Simulation summary

According to r2SCAN+rVV10, the reaction O-SiMe(OMe)2* + H2O → O-SiMe(OH)(OMe)* + MeOH (co-reactant's ligand exchange; following O-H* + SiMe(OMe)3 → O-SiMe(OMe)2* + MeOH; the grafted Si is bonded to one O of the surface) on amorphous SiO2 surface with an OH density of 4.1 nm⁻² (1.45 nm² surface cell) (remark: one patch of a glass that a learned potential made) has a q_B(reacting Si, TS) of 3.25 e.
According to r2SCAN+rVV10, the reaction ZrCp(NMe2)3 → ZrC11H23N3* (in which the surface's N-Si bond parts; ZrCp(NMe2)3 = (cyclopentadienyl)tris(dimethylamido)zirconium) on amorphous Si3N4 surface with 4.3 NH2 nm⁻² and 4.3 NH nm⁻² (1.16 nm² supercell) (remark: one patch of a glass that a learned potential made; the slab has a lower form) has a QTAIM charge of the reacting Si atom at the transition state of 3.06 e.